Calculations on Te substituting for Cl in Na3InCl6 [R-3] (1 in 18) with HSE yield a lattice constant a of 7.102 angstrom, a unit cell dimension c of 18.09 angstrom, an average of the 4 shortest interatomic distances from the doping site of 3.137 angstrom and a relative change in volume per atom of 2.933 %.

With DSH, we obtain for CdNa2Br4 [Cmmm, No. 65] a calculated largest gap near E_F of 6.108 eV and a calculated HOMO-LUMO gap of 6.108 eV.

With rev-vdW-DF2, we obtain for PtTiSnSe6 [P312, No. 149] a ΔE_f of -0.55 eV/atom.

With r²SCAN, we obtain for Cu substituting for Ni (site 2 of 7) in PdNi7Ge4 [Pm] (1 in 14) an energy of substitution of 0.57 eV.

Calculations on AuPt2Ni2Sc [Imm2, No. 44] with r²SCAN yield a K_0 of 192 GPa.

With BEEF-vdW, we obtain for a neutral missing Pd atom in PdPt6Fe [P4/mmm, No. 123] (32 atoms/cell) a N(E) within ~0.4 eV of E_F of 1.093 states/eV per atom, a spin polarisation of the electronic states near the Fermi level of -12.05 % and a maximum spin magnetic moment on a single atom of 3.265 μ_B.

With DFT-LDA, we obtain for the (10-10) surface plane of Cu2IrMg3 [P-3m1, No. 164] (film 11.4 angstroms in thickness) a N(E) within ~0.2 eV of E_F of 0.367 states/eV per atom.

Calculations on a neutral missing Ga atom (4-fold site) in Ga6Rh4Sr [P-6m2, No. 187] (33-atom supercell, referenced to the pure elements) with HSE (remark: doubtful: it includes the strain energy of another functional's geometry) yield an E_f of 1.83 eV.

With HSEsol, we obtain for a film with its surfaces parallel to the (11-20) planes of Y2CF2 (approximately 7 Å thick, indexed in the ordered unit cell, with Sc on the outermost Y sites) a calculated band gap E_g of 2.49 eV.

With GGA-PBEsol, we obtain for AlMn2O6 [P-31m, No. 162] a K_0 of 222 GPa.

With HSE, we obtain for a film with its surfaces parallel to the (100) planes of Al2Y4O (approximately 11 Å thick, indexed in the ordered unit cell, with Sc on the outermost Y sites) a calculated band gap E_g of 0.00 eV.

Calculations on a neutral missing Ca atom (site 1 of 2) in Nb3HfCa4N8 [R-3m, No. 166] (32 atoms/cell) with HSE yield a N(E) within ~0.4 eV of E_F of 0.204 states/eV per atom.

Calculations on a (100) film of TiIrAl2 (about 8 Å thick, with Si for the outermost Al) with HSE yield a work function Φ of 4.21 eV.

Calculations on Ca2Ru4B2Sn3Si [I4mm] with GGA-PBEsol yield a N(E) within ~0.4 eV of E_F of 0.344 states/eV per atom and a mixing energy relative to CaRu2BSi2 and CaRu2BSn2 in the P4/mmm structure of 5.240 meV/atom.

Calculations on I substituting for Te in BeTe [P42/mnm] (1 in 16) with PBEsol+D3 (remark: doubtful: it includes the strain energy of another functional's geometry) yield an energy of substitution of 1.46 eV.

With HSE, we obtain for MgSn3PbSe5 [Cm] a ΔE_f of -0.61 eV/atom.

Calculations on a neutral missing Sc atom (12-fold site) in Sc4CSe3 [Cmmm, No. 65] (32-atom supercell, referenced to the pure elements) with SevenNet-l3i5 (machine-learned potential) yield an E_f of 2.09 eV.

Calculations on a film with its surfaces parallel to the (110) planes of IrSr2 (with a thickness of about 8 Å) with PBEsol+SOC yield a work function Φ of 2.85 eV.

Calculations on ZrAu2Ga [Fm-3m] with GGA-PBEsol yield a ΔE_f of -0.48 eV/atom.

With optB88-vdW, we obtain for a neutral Pb interstitial in CdPb4S5 [Immm, No. 71] (30-atom supercell, referenced to the pure elements) (remark: doubtful: it includes the strain energy of another functional's geometry) an E_f of 2.84 eV.

With HSE, we obtain for Co3Fe [Pm-3m, No. 221] a calculated band gap E_g of 0.00 eV.

With BEEF-vdW, we obtain for WMoNb2Se8 [Pmm2, No. 25] a N(E) within ~0.4 eV of E_F of 0.548 states/eV per atom and a mixing energy relative to NbMoSe4 and NbWSe4 in the Pmma structure of -0.094 meV/atom.

With optB88-vdW, we obtain for Pb substituting for Bi in Pd9CuBi2 [P4/mmm] (1 in 4) (remark: doubtful: it includes the strain energy of another functional's geometry) an energy of substitution of -0.04 eV.

Calculations on LaPdCd [P-62m] with r²SCAN yield a lattice constant a of 7.755 angstrom, a unit cell dimension c of 4.131 angstrom, a calculated density of 8.284 g/cm³, an average nearest-neighbor distance ⟨d_NN⟩ of 2.953 angstrom and a minimum atomic pair distance r_min of 2.808 angstrom.